Relaxed structures from a DFT study of the reaction Ti* + GeCl4(g) → [1 Ge in Ti's place]* + TiCl4(g) at a top Ti atom (originally bonded to 5 O) on bare rutile TiO2(110)

They can include metastable forms and reference structures, such as a clean host or a free molecule. Learned potentials proposed many of the starting structures, and made any amorphous part.

A slab (GeH12O78Ti35), relaxed in r2SCAN+rVV10 with the first 54 atoms held:
126
Lattice="10.9719 0 0 3.3121 10.4601 0 0 0 30" pbc="T T F"
H 0.693 0.504 6
H 3.074 2.247 6
H 5.455 3.991 6
H 7.835 5.734 6
H 10.216 7.477 6
H 12.597 9.221 6
H 6.201 1.511 6.433
O 2.484 1.582 6.391
O 4.865 3.325 6.391
H 8.581 3.255 6.433
H 10.962 4.998 6.433
O 7.245 5.068 6.391
H 2.371 6.741 6.433
O 9.626 6.812 6.391
H 4.751 8.485 6.433
O 12.007 8.555 6.391
H 7.132 10.228 6.433
O 3.415 10.299 6.391
O 6.676 0.872 7.001
O 9.057 2.615 7.001
O 11.438 4.358 7.001
O 2.846 6.102 7.001
O 5.227 7.845 7.001
O 7.608 9.588 7.001
Ti 0 0 8.27
Ti 5.486 0 8.27
O 9.032 0.152 8.27
O 4.321 1.591 8.27
Ti 2.381 1.743 8.27
Ti 7.867 1.743 8.27
O 11.413 1.895 8.27
O 6.701 3.335 8.27
Ti 4.761 3.487 8.27
Ti 10.247 3.487 8.27
O 2.821 3.639 8.27
O 9.082 5.078 8.27
Ti 1.656 5.23 8.27
Ti 7.142 5.23 8.27
O 5.202 5.382 8.27
O 11.463 6.821 8.27
Ti 4.037 6.973 8.27
Ti 9.523 6.973 8.27
O 7.583 7.125 8.27
O 2.871 8.565 8.27
Ti 6.417 8.717 8.27
Ti 11.903 8.717 8.27
O 9.963 8.869 8.27
O 5.252 10.308 8.27
O 6.676 0.872 9.538
O 9.057 2.615 9.538
O 11.438 4.358 9.538
O 2.846 6.102 9.538
O 5.227 7.845 9.538
O 7.608 9.588 9.538
O 2.394 1.741 10.311
O 4.772 3.478 10.308
O 7.158 5.225 10.303
O 9.538 6.968 10.306
O 11.918 8.711 10.303
O 3.332 10.458 10.307
Ti 5.914 4.411 11.447
Ti 13.071 9.654 11.446
Ti 1.175 0.944 11.491
O 11.012 2.448 11.547
Ti 3.523 2.666 11.492
O 2.427 4.195 11.547
Ti 8.299 6.164 11.466
Ti 10.682 7.907 11.466
O 8.637 0.699 11.551
O 4.74 1.034 11.557
O 7.115 2.78 11.562
O 9.495 4.524 11.564
O 4.807 5.931 11.551
O 11.876 6.267 11.563
O 7.189 7.674 11.552
O 3.286 8.01 11.563
O 9.57 9.417 11.553
O 5.667 9.748 11.557
Ti 6.652 0.92 11.685
Ti 9.036 2.66 11.684
Ti 11.41 4.407 11.681
Ti 2.823 6.143 11.685
Ti 5.199 7.892 11.685
Ti 7.582 9.636 11.681
O 0.01 0 12.847
O 2.39 1.744 12.84
O 4.772 3.486 12.847
O 7.15 5.229 12.843
O 9.533 6.972 12.844
O 11.915 8.717 12.844
O 6.681 0.877 13.527
O 9.07 2.607 13.527
O 11.447 4.357 13.526
O 2.86 6.094 13.527
O 5.232 7.849 13.527
O 7.617 9.587 13.526
Ge 2.393 1.739 14.636
Ti 4.787 3.494 14.632
Ti 7.167 5.237 14.631
Ti 9.534 6.97 14.637
Ti 11.901 8.703 14.631
Ti 3.309 10.448 14.631
O 4.23 1.608 14.949
O 11.526 1.871 14.949
O 2.822 3.532 14.949
O 5.274 10.408 14.949
Ti 5.472 0.013 15.009
O 9.086 0.117 14.955
Ti 7.878 1.74 15.01
O 6.669 3.363 14.955
Ti 10.284 3.467 15.009
O 9.061 5.111 14.951
Ti 1.675 5.197 15.009
O 5.229 5.327 14.954
O 11.449 6.86 14.953
Ti 4.047 6.97 15.01
O 7.619 7.081 14.951
O 2.867 8.613 14.955
Ti 6.42 8.742 15.01
O 10.007 8.829 14.951
O 6.67 0.881 16.068
O 9.085 2.598 16.067
O 11.438 4.369 16.079
O 2.865 6.078 16.068
O 5.231 7.861 16.068
O 7.629 9.57 16.079
